Computed values

TaWO<sub>4</sub>, (100)-cut slab, t<sub>film</sub> ≈ 10 Å, surface ∥ parent {110}_tet, Se replacing the outermost O / PBE / WF: 4.31 eV
GeIn2Te4 (R-3m), sheet, 1 layer / rev-vdW-DF2 / WF: 5.37 eV
TiW (#65), (100) facet, 7.8 Å thick layer / PBEsol / WF: 3.85 eV
Ti<sub>2</sub>Mo<sub>2</sub>CN (#119), (100) facet, 8.5 Å thick layer / r²SCAN / WF: 3.88 eV
NiSi, (100)-cut slab, thickness ≈ 8 Å / LDA / WF: 4.87 eV
rock salt ZrN (#225), (001) facet, 20.5 Å thick layer / r²SCAN / WF: 2.08 eV [experimental value: ZrN (Fm-3m): work function = 3.9 eV]
In<sub>2</sub>Bi (#194), (11-20) facet, 5.4 Å thick layer / PBEsol / WF: 4.30 eV
Ta<sub>2</sub>V (#69), (001) facet, 19.9 Å thick layer / PBE / WF: 4.78 eV
BaFe<sub>2</sub>S<sub>3</sub> (#63), (110) facet, 13.2 Å thick layer / PBEsol (remark: doubtful) / WF: 3.38 eV
Mn (#225), (111) facet, 6.1 Å thick layer / revPBE (remark: doubtful) / WF: 4.96 eV [experimental value: Mn (I-43m): work function = 4.1 eV (photoelectric)]
TaTiRu<sub>2</sub> (#123), (110) facet, 4.3 Å thick layer / PBEsol / WF: 4.40 eV
AlNbN<sub>2</sub> (#166), (11-20) facet, 7.2 Å thick layer / PBEsol / WF: 3.78 eV